Computed values

## WTa₁₂Bi₃O₃₆ (P1, No. 1)
r²SCAN results
formation energy: -2.74 eV/atom

## Tb4Ag4Ga2Al6H (P2), no spin
r²SCAN results
formation energy: -0.41 eV/atom

## InSiSe₃ (P3̄1m, No. 162)
rev-vdW-DF2 results
formation energy: -0.48 eV/atom

## Os₂K₃RbO₆ (P3̄, No. 147)
r²SCAN results
formation energy: -1.43 eV/atom